First-principles data

Within r²SCAN, ThCo2Ni3 (P6/mmm) is found to have a formation energy of -0.2 eV/atom.

rhombohedral Se2TlY (R-3m) was studied in r2SCAN+rVV10, where its formation energy equals -1.6 eV/atom.